{"compound": "monoclinic Cu2HgSiSe2S2", "space_group": "C2, #5", "method": "HSE06 + SOC", "undoped conductivity over relaxation time (600 K) [×10¹⁸ per Ω m s]": 3.4e-05, "undoped conductivity over relaxation time (900 K) [×10¹⁸ per Ω m s]": 0.0035}
{"compound": "orthorhombic InP5", "space_group": "Pmc21, #26", "method": "HSE06 + SOC", "undoped conductivity over relaxation time (a, 600 K) [×10¹⁸ per Ω m s]": 0.00094, "undoped conductivity over relaxation time (a, 900 K) [×10¹⁸ per Ω m s]": 0.027, "undoped conductivity over relaxation time (b, 600 K) [×10¹⁸ per Ω m s]": 0.0012, "undoped conductivity over relaxation time (b, 900 K) [×10¹⁸ per Ω m s]": 0.039, "undoped conductivity over relaxation time (c, 600 K) [×10¹⁸ per Ω m s]": 0.0011, "undoped conductivity over relaxation time (c, 900 K) [×10¹⁸ per Ω m s]": 0.043}
{"compound": "monoclinic GeIr2Se5", "space_group": "P2/m, #10", "method": "HSE06 + SOC", "undoped conductivity over relaxation time (900 K) [×10¹⁸ per Ω m s]": 0.0030}
{"compound": "monoclinic Ag2TeS3", "space_group": "Cc, #9", "method": "r²SCAN + SOC", "undoped conductivity over relaxation time (900 K) [×10¹⁸ per Ω m s]": 0.00092}
{"compound": "monoclinic RbAuBr3", "space_group": "C2/m, #12", "method": "r²SCAN + SOC", "remark": "The undoped crystal's own electrons and holes change the coefficient by 10 μV/K or more up to 10¹⁹ per cm³ at 600 K and up to 10²⁰ at 900 K, and the second set's often at heavier doping and lower temperature too. Those values, of which some even have their sign reversed, hang on the gap, and on giving electrons and holes the same relaxation time. r2SCAN usually makes a gap too narrow. HSE06 gives these bands a gap of 0.76 eV", "undoped conductivity over relaxation time (third, 300 K) [×10¹⁸ per Ω m s]": 0.00020, "undoped conductivity over relaxation time (third, 600 K) [×10¹⁸ per Ω m s]": 0.022, "undoped conductivity over relaxation time (third, 900 K) [×10¹⁸ per Ω m s]": 0.13}
{"compound": "perovskite BaZrS3", "space_group": "Pnma", "method": "r²SCAN + SOC", "remark": "The undoped crystal's own electrons and holes change the coefficient by 10 μV/K or more up to 10¹⁸ per cm³ at 900 K, and the second set's often at heavier doping and lower temperature too. Those values hang on the gap, and on giving electrons and holes the same relaxation time. r2SCAN usually makes a gap too narrow. HSE06 gives these bands a gap of 1.75 eV", "undoped conductivity over relaxation time (a, 900 K) [×10¹⁸ per Ω m s]": 0.0052, "undoped conductivity over relaxation time (b, 900 K) [×10¹⁸ per Ω m s]": 0.0073, "undoped conductivity over relaxation time (c, 900 K) [×10¹⁸ per Ω m s]": 0.0048}
{"compound": "trigonal WMo2Se6", "space_group": "P3m1, #156", "method": "r²SCAN + SOC", "remark": "The undoped crystal's own electrons and holes change the coefficient by 10 μV/K or more up to 10¹⁸ per cm³ at 900 K, and the second set's often at heavier doping and lower temperature too. Those values hang on the gap, and on giving electrons and holes the same relaxation time. r2SCAN usually makes a gap too narrow. HSE06 gives these bands a gap of 1.31 eV", "undoped conductivity over relaxation time (a, 600 K) [×10¹⁸ per Ω m s]": 0.00059, "undoped conductivity over relaxation time (a, 900 K) [×10¹⁸ per Ω m s]": 0.029}
{"compound": "rhombohedral As2Se2S", "space_group": "R-3m, #166", "method": "HSE06 + SOC", "undoped conductivity over relaxation time (600 K) [×10¹⁸ per Ω m s]": 0.0020, "undoped conductivity over relaxation time (900 K) [×10¹⁸ per Ω m s]": 0.062}
{"compound": "orthorhombic Ag5BiSe4", "space_group": "Immm, #71", "method": "HSE06 + SOC", "undoped conductivity over relaxation time (300 K) [×10¹⁸ per Ω m s]": 0.0022, "undoped conductivity over relaxation time (600 K) [×10¹⁸ per Ω m s]": 0.29, "undoped conductivity over relaxation time (900 K) [×10¹⁸ per Ω m s]": 1.8}
{"compound": "monoclinic InAl2Sb3", "space_group": "Cc, #9", "method": "r²SCAN + SOC", "remark": "The undoped crystal's own electrons and holes change the coefficient by 10 μV/K or more up to 10¹⁸ per cm³ at 900 K, and the second set's often at heavier doping and lower temperature too. Those values hang on the gap, and on giving electrons and holes the same relaxation time. r2SCAN usually makes a gap too narrow. HSE06 gives these bands a gap of 1.39 eV", "undoped conductivity over relaxation time (600 K) [×10¹⁸ per Ω m s]": 0.00013, "undoped conductivity over relaxation time (900 K) [×10¹⁸ per Ω m s]": 0.011}
{"compound": "orthorhombic CaSn2O4", "space_group": "Imma, #74", "method": "r²SCAN + SOC", "undoped conductivity over relaxation time (900 K) [×10¹⁸ per Ω m s]": 8.7e-05}
{"compound": "monoclinic BaCuSi2P3", "space_group": "P21/m, #11", "method": "HSE06 + SOC", "undoped conductivity over relaxation time (600 K) [×10¹⁸ per Ω m s]": 8.1e-05, "undoped conductivity over relaxation time (900 K) [×10¹⁸ per Ω m s]": 0.0056}
{"compound": "GeAs2Se4", "space_group": "R-3m", "method": "HSE06 + SOC", "undoped conductivity over relaxation time (a, 600 K) [×10¹⁸ per Ω m s]": 0.0090, "undoped conductivity over relaxation time (a, 900 K) [×10¹⁸ per Ω m s]": 0.21, "undoped conductivity over relaxation time (c, 600 K) [×10¹⁸ per Ω m s]": 0.0043, "undoped conductivity over relaxation time (c, 900 K) [×10¹⁸ per Ω m s]": 0.10}
{"compound": "orthorhombic Sr3BiAs", "space_group": "Pmmn, #59", "method": "r²SCAN + SOC", "remark": "The undoped crystal's own electrons and holes change the coefficient by 10 μV/K or more up to 10¹⁹ per cm³ at 900 K, and the second set's often at heavier doping and lower temperature too. Those values hang on the gap, and on giving electrons and holes the same relaxation time. r2SCAN usually makes a gap too narrow. HSE06 gives these bands a gap of 0.89 eV", "undoped conductivity over relaxation time (600 K) [×10¹⁸ per Ω m s]": 0.0015, "undoped conductivity over relaxation time (900 K) [×10¹⁸ per Ω m s]": 0.042}
{"compound": "tetragonal MoO3", "space_group": "P4/nmm, #129", "method": "r²SCAN + SOC", "remark": "The undoped crystal's own electrons and holes change the coefficient by 10 μV/K or more up to 10²⁰ per cm³ at 300 K, up to 10²⁰ at 600 K and up to 10²¹ at 900 K, and the second set's often at heavier doping and lower temperature too. Those values, of which some even have their sign reversed, hang on the gap, and on giving electrons and holes the same relaxation time. r2SCAN usually makes a gap too narrow. HSE06 gives these bands a gap of 0.82 eV", "undoped conductivity over relaxation time (a, 300 K) [×10¹⁸ per Ω m s]": 1.9, "undoped conductivity over relaxation time (a, 600 K) [×10¹⁸ per Ω m s]": 10, "undoped conductivity over relaxation time (a, 900 K) [×10¹⁸ per Ω m s]": 20, "undoped conductivity over relaxation time (c, 300 K) [×10¹⁸ per Ω m s]": 0.00040, "undoped conductivity over relaxation time (c, 600 K) [×10¹⁸ per Ω m s]": 0.0014, "undoped conductivity over relaxation time (c, 900 K) [×10¹⁸ per Ω m s]": 0.0032}
{"compound": "triclinic Pb2Se5", "space_group": "P1, #1", "method": "r²SCAN + SOC", "remark": "The undoped crystal's own electrons and holes change the coefficient by 10 μV/K or more up to 10¹⁸ per cm³ at 300 K, up to 10¹⁹ at 600 K and up to 10²⁰ at 900 K, and the second set's often at heavier doping and lower temperature too. Those values, of which some even have their sign reversed, hang on the gap, and on giving electrons and holes the same relaxation time. r2SCAN usually makes a gap too narrow. HSE06 gives these bands a gap of 0.59 eV", "undoped conductivity over relaxation time (300 K) [×10¹⁸ per Ω m s]": 0.027, "undoped conductivity over relaxation time (600 K) [×10¹⁸ per Ω m s]": 0.84, "undoped conductivity over relaxation time (900 K) [×10¹⁸ per Ω m s]": 3.5}
{"compound": "orthorhombic NaPd3Si2", "space_group": "Imm2, #44", "method": "r²SCAN + SOC", "remark": "The undoped crystal's own electrons and holes change the coefficient by 10 μV/K or more up to 10²¹ per cm³ at 300 K, up to 10²¹ at 600 K and up to 10²¹ at 900 K, and the second set's often at heavier doping and lower temperature too. Those values, of which some even have their sign reversed, hang on the overlap, and on giving electrons and holes the same relaxation time. HSE06 gives these bands no gap", "undoped conductivity over relaxation time (c, 300 K) [×10¹⁸ per Ω m s]": 200, "undoped conductivity over relaxation time (c, 600 K) [×10¹⁸ per Ω m s]": 200, "undoped conductivity over relaxation time (c, 900 K) [×10¹⁸ per Ω m s]": 200}
{"compound": "orthorhombic Sr2CdAs2", "space_group": "Cmc21, #36", "method": "HSE06 + SOC", "undoped conductivity over relaxation time (a, 600 K) [×10¹⁸ per Ω m s]": 2.6e-05, "undoped conductivity over relaxation time (a, 900 K) [×10¹⁸ per Ω m s]": 0.0024, "undoped conductivity over relaxation time (b, 600 K) [×10¹⁸ per Ω m s]": 2.7e-05, "undoped conductivity over relaxation time (b, 900 K) [×10¹⁸ per Ω m s]": 0.0024, "undoped conductivity over relaxation time (c, 600 K) [×10¹⁸ per Ω m s]": 2.4e-05, "undoped conductivity over relaxation time (c, 900 K) [×10¹⁸ per Ω m s]": 0.0023}
{"compound": "CuIn3P2Te2", "space_group": "P-4m2", "method": "r²SCAN + SOC", "remark": "The undoped crystal's own electrons and holes change the coefficient by 10 μV/K or more up to 10¹⁹ per cm³ at 600 K and up to 10¹⁹ at 900 K, and the second set's often at heavier doping and lower temperature too. Those values, of which some even have their sign reversed, hang on the gap, and on giving electrons and holes the same relaxation time. r2SCAN usually makes a gap too narrow. HSE06 gives these bands a gap of 0.66 eV", "undoped conductivity over relaxation time (300 K) [×10¹⁸ per Ω m s]": 0.011, "undoped conductivity over relaxation time (600 K) [×10¹⁸ per Ω m s]": 0.27, "undoped conductivity over relaxation time (900 K) [×10¹⁸ per Ω m s]": 0.96}
{"compound": "orthorhombic Ag2GeSe2S", "space_group": "Cmc21, #36", "method": "r²SCAN + SOC", "remark": "The undoped crystal's own electrons and holes change the coefficient by 10 μV/K or more up to 10¹⁸ per cm³ at 600 K and up to 10¹⁹ at 900 K, and the second set's often at heavier doping and lower temperature too. Those values, of which some even have their sign reversed, hang on the gap, and on giving electrons and holes the same relaxation time. r2SCAN usually makes a gap too narrow. HSE06 gives these bands a gap of 1.05 eV", "undoped conductivity over relaxation time (c, 300 K) [×10¹⁸ per Ω m s]": 0.00019, "undoped conductivity over relaxation time (c, 600 K) [×10¹⁸ per Ω m s]": 0.051, "undoped conductivity over relaxation time (c, 900 K) [×10¹⁸ per Ω m s]": 0.41}
{"compound": "monoclinic In2AlAsSe3", "space_group": "Cm, #8", "method": "r²SCAN + SOC", "remark": "The undoped crystal's own electrons and holes change the coefficient by 10 μV/K or more up to 10¹⁸ per cm³ at 900 K, and the second set's often at heavier doping and lower temperature too. Those values hang on the gap, and on giving electrons and holes the same relaxation time. r2SCAN usually makes a gap too narrow. HSE06 gives these bands a gap of 1.36 eV", "undoped conductivity over relaxation time (600 K) [×10¹⁸ per Ω m s]": 0.00084, "undoped conductivity over relaxation time (900 K) [×10¹⁸ per Ω m s]": 0.027}
{"compound": "spinel HgAl2Se4", "method": "r²SCAN + SOC", "remark": "The undoped crystal's own electrons and holes change the coefficient by 10 μV/K or more up to 10¹⁸ per cm³ at 900 K, and the second set's often at heavier doping and lower temperature too. Those values hang on the gap, and on giving electrons and holes the same relaxation time. r2SCAN usually makes a gap too narrow. HSE06 gives these bands a gap of 1.27 eV", "undoped conductivity over relaxation time (600 K) [×10¹⁸ per Ω m s]": 0.0020, "undoped conductivity over relaxation time (900 K) [×10¹⁸ per Ω m s]": 0.054}
{"compound": "monoclinic Cu2In2Te3S", "space_group": "C2, #5", "method": "HSE06 + SOC", "undoped conductivity over relaxation time (best conducting, 600 K) [×10¹⁸ per Ω m s]": 0.00081, "undoped conductivity over relaxation time (best conducting, 900 K) [×10¹⁸ per Ω m s]": 0.024, "undoped conductivity over relaxation time (second, 600 K) [×10¹⁸ per Ω m s]": 0.00072, "undoped conductivity over relaxation time (second, 900 K) [×10¹⁸ per Ω m s]": 0.021, "undoped conductivity over relaxation time (third, 600 K) [×10¹⁸ per Ω m s]": 0.00053, "undoped conductivity over relaxation time (third, 900 K) [×10¹⁸ per Ω m s]": 0.016}
{"compound": "La5GaSe8", "space_group": "I-4", "method": "HSE06 + SOC", "undoped conductivity over relaxation time (900 K) [×10¹⁸ per Ω m s]": 0.00019}